Calculated properties

r2SCAN on r2SCAN+rVV10 geometries gives intact adsorbed XeF2 on hydroxylated monoclinic HfO2(001), with 7.6 bridging OH per nm² (coverage 0.95 per nm²) (remark: at best metastable, as a reacted form is lower) a change in the vacuum energy level from the adsorbate-free to the adsorbate-covered surface of -0.25 eV.